DFT results

Pm-3m AuZn(110) on P63/mmc RhTe(10-10); r2SCAN+rVV10; ideal work of separation: 1.43 J/m²; shortest nearest-neighbour distance across the interface: 2.49 Å; Φ(AuZn) − Φ(RhTe): -0.11 eV
ε-Ni3N (0001)/tetragonal Ca4As2O (101) junction; r2SCAN+rVV10 (remark: this method failed a lab check: work of separation); ideal work of separation: 2.00 J/m²
Fm-3m VN(100) on Fm-3m PtIn2(110); r2SCAN+rVV10; ideal work of separation: 1.16 J/m²; shortest nearest-neighbour distance across the interface: 2.32 Å; Φ(VN) − Φ(PtIn2): -0.86 eV
orthorhombic PdS2 (001)/cubic ZnSe (100) junction; r2SCAN+rVV10; ideal work of separation: 0.46 J/m²; shortest nearest-neighbour distance across the interface: 2.59 Å; interface dipole: -0.54 eV
hexagonal MoSe2 (0001)/hexagonal BN (0001) junction; r2SCAN+rVV10; ideal work of separation: 0.35 J/m²; shortest nearest-neighbour distance across the interface: 3.48 Å; interface dipole: 0.24 eV
P21/c ZrO2(111) on Pnma SrH2(001); r2SCAN+rVV10; ideal work of separation: 1.27 J/m²; shortest nearest-neighbour distance across the interface: 2.05 Å; interface dipole: 2.18 eV
cubic TiRu (100)/rhombohedral AlF3 (01-12) junction; r2SCAN+rVV10 (remark: this method failed a lab check: work of separation); ideal work of separation: 1.26 J/m²
Fm-3m Co2MnSi(111) on P63/mmc Er(0001); r2SCAN+rVV10; ideal work of separation: 4.25 J/m²; shortest nearest-neighbour distance across the interface: 2.39 Å; Φ(Co2MnSi) − Φ(Er): 0.83 eV
Pmc21 AlGaN2(100) [wurtzite (11-20)] on Cmcm Ta3N5(110); r2SCAN+rVV10; ideal work of separation: 1.98 J/m²; shortest nearest-neighbour distance across the interface: 1.86 Å; interface dipole: 0.27 eV
tetragonal NbPd3 (001)/tetragonal Ta2B (001) junction; r2SCAN+rVV10; ideal work of separation: 5.56 J/m²; shortest nearest-neighbour distance across the interface: 2.74 Å; Φ(NbPd3) − Φ(Ta2B): -0.35 eV
cubic Pd13Te3 (111)/α-Tl (0001) junction; r2SCAN+rVV10; ideal work of separation: 2.32 J/m²; shortest nearest-neighbour distance across the interface: 2.70 Å; Φ(Pd13Te3) − Φ(Tl): 0.98 eV
tetragonal Zr3Te (100)/B1 MgO (100) junction; r2SCAN+rVV10 (remark: this method failed a lab check: work of separation); ideal work of separation: 0.94 J/m²
trigonal ZrS2 (0001)/chalcopyrite MgGeP2 (110) junction; r2SCAN+rVV10; ideal work of separation: 0.32 J/m²; shortest nearest-neighbour distance across the interface: 2.40 Å; interface dipole: 0.24 eV
trigonal NiTe2 (0001)/cubic Sr3SnO (100) junction; r2SCAN+rVV10; ideal work of separation: 1.50 J/m²; shortest nearest-neighbour distance across the interface: 3.15 Å; Φ(NiTe2) − Φ(Sr3SnO): 1.70 eV
tetragonal TlSe (100)/orthorhombic Ag2O3 (110) junction; r2SCAN+rVV10; ideal work of separation: 2.21 J/m²; shortest nearest-neighbour distance across the interface: 1.68 Å; interface dipole: -0.93 eV
P63/mmc Ti2AlC(0001) on P6/mmm CoSn(0001); r2SCAN+rVV10; ideal work of separation: 4.84 J/m²; shortest nearest-neighbour distance across the interface: 2.50 Å; Φ(Ti2AlC) − Φ(CoSn): 0.06 eV
R-3m Pt3Te4(0001) on Pmn21 Cu2CdSiS4(110); r2SCAN+rVV10 (remark: this method failed a lab check: work of separation); ideal work of separation: 0.32 J/m²
N-ended tungsten carbide-type TaN (0001)/RuAl (110) interface; r2SCAN+rVV10 (remark: this method failed its lab check); ideal work of separation: 3.93 J/m²; effective work of adhesion min(W_sep, 2γ_metal): 3.93 J/m²; angle of contact: 63 °
Pb(111) on Ta2C(01−12) (anti-CdI2 structure); r2SCAN+rVV10; ideal work of separation: 2.31 J/m²; effective work of adhesion min(W_sep, 2γ_metal): 0.93 J/m²; angle of contact: 0 °; metal–substrate distance: 1.97 Å
Pm-3m AuZn(100) on Pbcm PbO(100); r2SCAN+rVV10 (remark: this method failed a lab check: work of separation); ideal work of separation: 0.66 J/m²
monoclinic TaSb2 (20-1)/B2 TbZn (110) junction; r2SCAN+rVV10; ideal work of separation: 2.19 J/m²; shortest nearest-neighbour distance across the interface: 2.88 Å; Φ(TaSb2) − Φ(TbZn): 1.22 eV
trigonal Se (10-10)/orthorhombic BaPdS2 (010) junction; r2SCAN+rVV10; ideal work of separation: 0.43 J/m²; shortest nearest-neighbour distance across the interface: 2.95 Å; interface dipole: 1.23 eV
orthorhombic NiSi (001)/rhombohedral B (01-12) junction; r2SCAN+rVV10 (remark: this method failed a lab check: work of separation); ideal work of separation: 3.51 J/m²
tetragonal Mo5Si3 (100)/rhombohedral KNdTe2 (10-14) junction; r2SCAN+rVV10 (remark: this method failed a lab check: work of separation); ideal work of separation: 1.54 J/m²